* NiCuZn2(110) surface in P4/mmm, 3.8 Å film: MACE-MPA-0 (machine-learned potential) surface formation energy 1.25 J m-2
* γ-GaSe: PET-OMat-S (machine-learned potential) (remark: doubtful: it includes the strain energy of another functional's geometry) formation energy from the elements -0.58 eV/atom; vs expt.: GaSe (phase not stated): formation enthalpy = -161.2 kJ/mol